DFT (PBE) predicts that InAlNSb in R3m has an average DOS within approximately ±0.4 eV of the Fermi level of 0.247 states/eV per atom.
DFT (PBEsol) predicts that a neutral Co vacancy defect (VCo) in Co2Hf in Fd-3m (24-atom simulation cell) has an average DOS within approximately ±0.4 eV of the Fermi level of 1.295 states/eV per atom, a degree of spin polarisation around E_F of -15.71 %, a total magnetic moment per cell of 4.933 μB and a maximum spin magnetic moment on a single atom of 0.419 μB.
DFT (PBEsol) predicts that Hf5N8NbZr2 in Pm has an average DOS within approximately ±0.4 eV of the Fermi level of 0.304 states/eV per atom.
r2SCAN meta-GGA predicts that an O-on-N substitution (ON) in δ-NW (1 of 18 replaced) has an average DOS within approximately ±0.4 eV of the Fermi level of 0.435 states/eV per atom.